Calculated properties

NbPt3 (I4/mmm) by optB88-vdW -> electronic DOS in a window of about ±0.2 eV centered on the Fermi energy 0.549 states/eV per atom, mean magnitude of the group velocity on the Fermi surface 4.477 10⁵ m/s
LaHgSi (P63/mmc) by DFT-PBEsol -> electronic DOS in a window of about ±0.2 eV centered on the Fermi energy 0.675 states/eV per atom, polycrystalline shear modulus in the Voigt-Reuss-Hill approximation 51.31 GPa, modulus of elasticity (Hill average) 127.5 GPa, elastic constant C11 171.9 GPa, elastic constant C12 62.02 GPa, elastic constant C13 48.58 GPa
SrCdSn (P63mc) by DFT-PBEsol -> electronic DOS in a window of about ±0.2 eV centered on the Fermi energy 0.106 states/eV per atom, polycrystalline shear modulus in the Voigt-Reuss-Hill approximation 31.27 GPa, modulus of elasticity (Hill average) 75.52 GPa, elastic constant C11 92.43 GPa, elastic constant C12 34.56 GPa, elastic constant C13 23.28 GPa
Sn2ZrSe6 (R-3), (0001)-plane biaxial strain: -1.2% by rVV10 -> electronic DOS in a window of about ±0.2 eV centered on the Fermi energy 0.293 states/eV per atom, E_strain 1.783 meV per atom, average in-plane stress (tensile positive) -0.982 GPa
TiRh4 (I4/mmm) by DFT (LDA) -> electronic DOS in a window of about ±0.2 eV centered on the Fermi energy 1.203 states/eV per atom
PbSi3CGe3 (Pmm2), +3.6% biaxial (100) strain at constant perpendicular cell length by GFN1-xTB (tight binding) -> electronic DOS in a window of about ±0.2 eV centered on the Fermi energy 0.030 states/eV per atom, E_strain 28.70 meV per atom, average in-plane stress (tensile positive) 5.444 GPa
Pb3SnO (Pm-3m) by DFT (LDA) -> electronic DOS in a window of about ±0.2 eV centered on the Fermi energy 0.254 states/eV per atom, polycrystalline shear modulus in the Voigt-Reuss-Hill approximation 22.91 GPa, modulus of elasticity (Hill average) 61.76 GPa, elastic constant C11 120.7 GPa, elastic constant C12 41.05 GPa, elastic constant C44 15.56 GPa
NbNiGe (F-43m) by TM -> electronic DOS in a window of about ±0.2 eV centered on the Fermi energy 0.908 states/eV per atom, mean magnitude of the group velocity on the Fermi surface 3.075 10⁵ m/s